Formula  Symmetry  Method  Result
Ga5N4P  Imm2  GFN1-xTB (tight binding)  θ$_D$ from elastic constants 418.3 K
trigonal lithium hexafluorobismuthate (LiBiF$_6$)  P312  GGA-PBEsol  theoretical E$_{gap}$ 2.83 eV